First-principles data

## Hf3Zr2S3Se7 in P3m1, +1.5% biaxial strain in the (0001) plane, other dimensions held
HSE06@PBE results
calculated smallest direct gap: 2.025 eV